Simulation summary

crystal & case & theory & remark & result \\
\hline
interstitial O in amorphous InGaZnO4 of low density (5.24 g/cm³) & at a site where it rests at charge 0 as a peroxide ion, with O bonded to In at 2.15 Å, In at 2.43 Å, and O bonded to In at 2.15 Å, In at 2.23 Å & DD-PBE0 & a learned potential made the glass; not checked against measurements, and a related check on crystals missed; a single hole may be bound too weakly; one site in one model; includes a lasting rearrangement of the glass & effective correlation energy U_eff -1.01 eV \\
interstitial C near the interface of SiO$_2$ with the polar 4H-SiC faces, (0001) and (000-1) & 0.6 Å into the amorphous SiO2 from interface 2, the C face, (000-1), of 4H-SiC against SiO2, bonded to 1 C + 2 O at charge +2, bonded to 1 C + 1 H + 1 O + 1 Si at charge -2 & HISS & one site in one model; includes a wider rearrangement of the stack; the defect moves or rebonds away from this site; the same calculation in HSE06 missed its lab check & effective electron correlation energy, U_eff, of the defect in charge state -1 0.05 eV \\